Calculated properties

formula, symmetry, theory, result, experimental value
CaCuGa2Al, I-4m2, r2SCAN meta-GGA, spectral position of the reflectivity minimum 400 nm; reflectance at the local minimum of the reflection spectrum 45 %, -
Te (tellurium), R-3m, r²SCAN+rVV10, m_h (∥ ab) 0.44 m0; c-axis hole effective mass 0.42 m0, "Te (P3121): hole mass 0.26 m_e (along c); Te (trigonal, P3121): hole mass 0.114 m_e (in the basal plane)"
Ba2Zn2(PO4)2(TeO3), P21/c, r2SCAN meta-GGA, P–O nearest-neighbor distance 1.53 Å; Te–O nearest-neighbor distance 1.83 Å; Zn–O nearest-neighbor distance 1.91 Å; Ba–O nearest-neighbor distance 2.62 Å, -
VCo2Pt6, C2/m, r2SCAN meta-GGA, V 3d PDOS per atom integrated over occupied states 3.8; DOS-weighted average of E − E_F over occupied V 3d states -2.53 eV; Co 3d PDOS per atom integrated over occupied states 7.6; DOS-weighted average of E − E_F over occupied Co 3d states -2.67 eV; Pt 5d PDOS per atom integrated over occupied states 8.9; DOS-weighted average of E − E_F over occupied Pt 5d states -3.86 eV, -
Ti(SO4)2·2H2O, P21/c, r²SCAN+rVV10, mean Bader basin volume V_Bader of Ti 6.8 Å3; mean Bader basin volume V_Bader of H 1.4 Å3; mean Bader basin volume V_Bader of S 3.5 Å3; mean Bader basin volume V_Bader of O 15.6 Å3, -
KCrSe2, R3m, r2SCAN meta-GGA, m_h (∥ ab) 1.7 m0, -
Bi3SnO7, C2221, r²SCAN shifted to the HSE06 gap, "static refractive index n(0) 3.39; ε_∞ 11.5; index of refraction at 589 nm 2.18; Δn (long-wavelength limit) 1.458; 589 nm birefringence 0.685; E_onset (direct absorption, α = 1/μm) 0.74 eV", -
Ba4SnTe5, I4, r²SCAN+SOC, valence-band spin splitting 110 meV; spin splitting of the conduction band 0.00 meV, -
Zr3SnO, Cmcm, r2SCAN meta-GGA, intensity reflection coefficient at 450 nm 47 %; intensity reflection coefficient at 550 nm 51 %; intensity reflection coefficient at 633 nm 51 %; intensity reflection coefficient at 650 nm 51 %, -
HfZrGa2, Amm2, r2SCAN meta-GGA, worst-axis resistivity scaling figure of merit ρ_0 × λ 31.3 ×10⁻¹⁶ Ω m², -
HgGa2Se2, R-3m, HSE06 hybrid DFT, calculated minimum direct band gap 1.85 eV; calculated energy gap including spin-orbit interaction 1.70 eV; calculated smallest same-k valence-to-conduction gap with SOC 1.81 eV, -
C16H12ClFO2S, P-1, r²SCAN+rVV10, electron DOS mass m_de 6.9 m0; effective density of states in the conduction band at room temperature 4.6e+20 cm⁻³; energy offset of the second conduction band from the first 0.08 eV; hole effective mass m_p* 8.3 m0; valence-band density-of-states effective mass 6.1 m0; N_v at room temperature 3.8e+20 cm⁻³, -
SrV10O15, Cmce, r²SCAN+U, electron DOS mass m_de 6.9 m0; effective density of states in the conduction band at room temperature 4.5e+20 cm⁻³; energy of the next same-spin conduction band above the lowest conduction band 0.00 eV; valence-band density-of-states effective mass 25 m0; N_v at room temperature 3.1e+21 cm⁻³; E(VB) − E(VB−1) in the spin channel of the valence-band maximum 0.00 eV, -
NaPuSn2Br8, P-1, r²SCAN+rVV10, net magnetic moment μ 0.4 μB per atom, -
NiAs-type vanadium monophosphide, P63/mmc, r2SCAN meta-GGA, enthalpy of formation -0.9 eV atom⁻¹, "formation enthalpy -255.2 kJ/mol (298 K, relative to red phosphorus)"
BiB4O6(OH)3, P-1, r²SCAN+rVV10, elastic shear modulus 25.8 GPa; Young's modulus (Y) 64.9 GPa; Poisson ratio (ν) 0.26; density 3.91 g cm⁻³; bulk modulus of elasticity 36.5 GPa; universal elastic anisotropy index 3.1, -
NaCeIn2I6, R3, r²SCAN+U, V/N 45 Å^3/atom, -
ZnNbO3F, C2/m, r2SCAN meta-GGA, F 2p PDOS per atom integrated over occupied states 5.7; occupied F 2p band center relative to the valence band maximum -3.79 eV, -
Ba2YInSe5, Cmc21, r²SCAN+rVV10, m_e* 0.27 m0, -
Zr2At3Cl3, Amm2, r²SCAN+rVV10, EFG V_zz (Zr) -12.0 ×10²¹ V/m²; Zr-site field-gradient asymmetry parameter 0.14; magnitude of the Zr quadrupole coupling constant 51.0 MHz; highest ν_NQR(Zr) 15.2 MHz, -
Y4PtSe3, Cmmm, r2SCAN meta-GGA, calculated energy gap including spin-orbit interaction 0.00 eV, -
CaCd3(CO3)4, R32, r²SCAN+SOC, valence-band spin splitting 0.00 meV; spin splitting of the conduction band 0.00 meV, -
Ta4SnB3, P63/mmc, r2SCAN meta-GGA, Fermi-level DOS including spin-orbit effects 0.23 per eV per atom, -
YMn6Ga2Sn4, P6/mmm, r2SCAN meta-GGA, V/N 19 Å^3/atom, -